Calculated properties

triclinic BaLaThCu₃Sb₄ (space group P1) was studied in HSE, where its calculated bandgap equals 0.53 eV. Within r²SCANh, orthorhombic LiNbMoO₆ (space group Pbcn) is found to have a calculated bandgap of 3.97 eV.